Computed values

Crystal; Symmetry; Functional; Remark; Ratio of bulk modulus to shear modulus; Speed of longitudinal sound waves [km/s]; Shear sound velocity [km/s]; Debye velocity [km/s]; Debye characteristic temperature [K]; Minimal lattice thermal conductivity (k_min) [W/m-K]
orthorhombic Sn4RhNiSr2; Amm2; r2SCAN; metallic, and in good metals electrons carry most of the heat; 2.03; 3.78; 2.06; 2.30; 237; 0.53
hexagonal Ni20Y6P13; P-6; r2SCAN; metallic, and in good metals electrons carry most of the heat; 2.09; 6.39; 3.45; 3.85; 486; 1.3
orthorhombic Mn2ZnF6; Pnnm; r²SCAN+U; -; 2.76; 4.59; 2.27; 2.55; 320; 0.90
orthorhombic Ta2ZnO6; Imm2; r2SCAN; -; 2.39; 6.11; 3.16; 3.54; 460; 1.3
CuCd2GaTe4; I-42m; r²SCAN+rVV10; -; 2.63; 3.54; 1.78; 2.00; 190; 0.40
WNi2Zn; P4/mmm; r2SCAN; metallic, and in good metals electrons carry most of the heat; 2.22; 5.28; 2.80; 3.13; 404; 1.1
monoclinic VTi2Te6; C2/m; r²SCAN+rVV10; metallic, and in good metals electrons carry most of the heat; 1.68; 3.10; 1.78; 1.98; 197; 0.41
triclinic BaVP2O8; P-1; r²SCAN+U; -; 1.13; 4.80; 3.06; 3.36; 423; 1.1
tetragonal Pt6CrW; P4/mmm; r2SCAN; metallic, and in good metals electrons carry most of the heat; 2.49; 4.52; 2.31; 2.59; 312; 0.83
Pt3AuB; R-3m; r2SCAN; metallic, and in good metals electrons carry most of the heat; 4.45; 3.92; 1.63; 1.84; 225; 0.67
trigonal InAg2La3; P-3m1; r2SCAN; metallic, and in good metals electrons carry most of the heat; 3.43; 3.16; 1.45; 1.63; 158; 0.36
orthorhombic AuCa2N; Cmcm; r2SCAN; metallic, and in good metals electrons carry most of the heat; 1.94; 4.23; 2.34; 2.61; 288; 0.68
hexagonal Zr6SiAs2; P-62m; r2SCAN; metallic, and in good metals electrons carry most of the heat; 1.77; 5.89; 3.35; 3.72; 409; 0.96
monoclinic FeRb2I4; P2_1; r²SCAN+U+rVV10; -; 2.57; 2.00; 1.01; 1.14; 96; 0.18
tetragonal ZnRu4Sc5; P4/mmm; r2SCAN; metallic, and in good metals electrons carry most of the heat; 2.39; 5.36; 2.78; 3.11; 362; 0.93
monoclinic TaScCa2O6; P2_1/m; r2SCAN; -; 1.72; 7.35; 4.21; 4.67; 604; 1.7
ZrGeTeSe3; Cmc21; r²SCAN+rVV10; -; 1.42; 3.17; 1.91; 2.11; 213; 0.45
monoclinic GaZn11Mg; C2/m; r2SCAN; metallic, and in good metals electrons carry most of the heat; 3.06; 4.12; 1.97; 2.21; 266; 0.73
cubic TaRuSr2O6; Fm-3m; r2SCAN; -; 2.44; 6.39; 3.29; 3.69; 471; 1.3
monoclinic BiInMg2; P2_1/m; r²SCAN+rVV10; metallic, and in good metals electrons carry most of the heat; 2.74; 3.21; 1.59; 1.79; 181; 0.41
orthorhombic HgBa2Sb2; Cmc2_1; r²SCAN+rVV10; -; 1.92; 2.96; 1.64; 1.83; 163; 0.31
Li4(OH)3Br; P21/m; r2SCAN; -; 2.12; 4.27; 2.30; 2.56; 334; 0.94
orthorhombic Zn3AuBa4; Pmm2; r2SCAN; metallic, and in good metals electrons carry most of the heat; 5.13; 2.31; 0.91; 1.03; 94; 0.22
tetragonal La8SiSb5; I-4; r²SCAN+rVV10; metallic, and in good metals electrons carry most of the heat; 1.99; 3.87; 2.13; 2.37; 223; 0.45
trigonal CuNi2Sc3; P-3m1; r2SCAN; metallic, and in good metals electrons carry most of the heat; 2.42; 5.58; 2.88; 3.22; 381; 0.99
orthorhombic AlPd2La2; Immm; r2SCAN; metallic, and in good metals electrons carry most of the heat; 3.24; 3.95; 1.85; 2.08; 217; 0.52
tetragonal Sn2Ru2Mg; P4/mbm; r2SCAN; metallic, and in good metals electrons carry most of the heat; 2.88; 4.98; 2.43; 2.72; 311; 0.80
tetragonal GaCuNi2; P4/mmm; r2SCAN; metallic, and in good metals electrons carry most of the heat; 2.32; 5.70; 2.98; 3.33; 442; 1.3
triclinic K4V2O19S4; P-1; r2SCAN; -; 2.22; 3.75; 1.99; 2.22; 267; 0.70
tetragonal Al4Pd5Hf; P4/mmm; r2SCAN; metallic, and in good metals electrons carry most of the heat; 3.17; 5.11; 2.41; 2.71; 327; 0.91
Na3ScF6; P21/c; r2SCAN; -; 1.92; 5.33; 2.96; 3.29; 418; 1.1
monoclinic Pt2Ni6V; C2/m; r2SCAN; metallic, and in good metals electrons carry most of the heat; 2.26; 5.41; 2.86; 3.19; 417; 1.2